Crystal, System, Theory, Remark, C_Q(¹⁷O) [MHz], Asymmetry parameter of the nuclear quadrupole interaction
amorphous InGaZnO4 of low density (5.24 g/cm³), "O atom (bonded to 2 Ga and 1 Zn; 3.17 Å from the defect) at interstitial H (charge +1; as a hydroxyl; nearest metals In at 2.6 Å, Zn at 2.7 Å, Zn at 2.7 Å, Zn at 2.7 Å and Ga at 3.3 Å)", DFT-r2SCAN, such values missed their lab check; a learned potential made the glass, 4.81, 0.34